First-principles data

[r2SCAN meta-GGA] Ni at the Σ13 (31-40)[0001] symmetric tilt grain boundary in hcp Ru, substituting for Ru 0.9 Å from the boundary plane, one solute atom per 0.83 nm² (remark: this method missed its lab check): segregation energy from a substitutional site in bulk Ru (negative if bound) = -0.27 eV